{"compound": "ZnGa2SnN4", "space_group": "Pmm2", "method": "mBJ", "remark": "doubtful", "hole conductivity effective mass (directional harmonic mean) [m_0]": 0.972}
{"compound": "Ca2ZnPAs", "space_group": "Cmc21", "method": "r2SCAN+D3(BJ)", "hole conductivity effective mass (directional harmonic mean) [m_0]": 0.388}
{"compound": "monoclinic SnAg₂SeSTe", "space_group": "Cc", "method": "HSE", "hole conductivity effective mass (directional harmonic mean) [m_0]": 0.263, "energy of mixing ΔE_mix (reference states: Ag₂SnSe₂Te and Ag₂SnS₂Te, both in space group Cmc21) [meV/atom]": -0.372}
{"compound": "CsKAg2ZrS4", "space_group": "P2", "method": "LDA", "remark": "doubtful", "hole conductivity effective mass (directional harmonic mean) [m_0]": 0.777}